Simulation summary

beta-gold monoselenide [C2/m], +0.5% [001] uniaxial strain | r²SCAN+D3(BJ) | longest distance from Se to its first shell of neighbours: 2.498 Å
monoclinic Au₂Al₂Se₃Te [C2], at 2 GPa | r2SCAN | longest distance from Se to its first shell of neighbours: 2.547 Å | change in volume: -4.221 %
orthorhombic antimony triselenide [Pnma], (100) in-plane biaxial strain of -1% | HSE06+D3 | longest distance from Se to its first shell of neighbours: 2.772 Å | strain normal to the (100) plane: 1.121 %
monoclinic Sn₂TaSe₄Te₂ [C2/m], (001) in-plane biaxial strain of +1% | rVV10 | longest distance from Se to its first shell of neighbours: 2.870 Å | strain normal to the (001) plane: -1.083 %
triclinic Hf₂TiSe₃S₃ [P1], at 6 GPa | r²SCAN+D3(BJ) | longest distance from Se to its first shell of neighbours: 2.628 Å | change in volume: -11.26 %
monoclinic NaLiZrSe₃ [C2/m], (001) in-plane biaxial strain of -1.6% | HSE06 | longest distance from Se to its first shell of neighbours: 2.930 Å | strain normal to the (001) plane: 0.976 %
In4TeSe2S [Cm], -3% biaxial strain in the (100) plane | r²SCAN+D3(BJ) | longest distance from Se to its first shell of neighbours: 2.640 Å | strain normal to the (100) plane: 2.244 %
orthorhombic Cd₅Hg₂S₆Se [Imm2], +2% [100] uniaxial strain | HSE06 | longest distance from Se to its first shell of neighbours: 2.657 Å | mean transverse strain: -0.717 %
HfSnPt2Se8 [P2/m], +1.2% uniaxial strain along [100] | r²SCAN+D3(BJ) | longest distance from Se to its first shell of neighbours: 2.698 Å | mean transverse strain: -0.364 %
orthorhombic Hg₂ZnSeTe₂ [Imm2], at 3 GPa | r2SCAN | longest distance from Se to its first shell of neighbours: 2.652 Å | change in volume: -5.513 %
orthorhombic SiSSe [Ima2], (010) in-plane biaxial strain of -1% | HSE06+D3 | longest distance from Se to its first shell of neighbours: 2.264 Å
orthorhombic LiInSSe [I2₁2₁2₁], -3% [100] uniaxial strain | r2SCAN | longest distance from Se to its first shell of neighbours: 2.584 Å | mean transverse strain: 1.104 %